Computed values

TASK run on V_O–2F complex near the SiO2/4H-SiC(11-20) interface, 0.6 Å from interface 1 on the amorphous SiO2 side (remark: one site in one model; shallow levels aren't counted) finished: equilibrium defect charge for any Fermi-level position in the band gap of 4H-SiC = 0.00 e